compound	space group	case	functional	remark	result
BiSbTe3	-	nanosheet	HSE06	-	E_vac − E_CBM 4.19 eV
hafnium silicon selenide (HfSiSe)	P4/nmm, tetragonal	(100) slab, d_slab = 7.2 Å	PBEsol	-	E_vac − E_CBM 4.57 eV
TiGe2O6	C2	(001) surface, 17.6 Å film	PBEsol	-	E_vac − E_VBM 8.16 eV
K2S	Fm-3m	Se substituting for S, 1 in 8	r²SCAN	-	unit-cell edge length a 7.444 Å; average distance from the dopant site to its 8 nearest neighbors 3.278 Å; relative variation of the volume per atom 1.420 %
ZrPCl	P3m1	neutral Cl vacancy, under +2.4% of biaxial strain in the (0001) plane, 27-atom cell	B3LYP	-	calculated widest band gap in the vicinity of the Fermi level 1.756 eV; calculated energy gap between occupied and unoccupied states 0.000 eV
CdNiCl4	C2/m, monoclinic	nanosheet, layer number N = 1	LDA	-	E_vac − E_VBM 6.56 eV
Pd4AuAgSn4	Pm, monoclinic	-	r²SCAN	-	E_form -0.35 eV/atom
BeZnS2	P3m1	As substituting for S (next to 3 Be and 1 Zn), under -3% of biaxial strain in the (0001) plane, 1 in 18	WC	doubtful: it includes the strain energy of another functional's geometry	energy of substitution 3.13 eV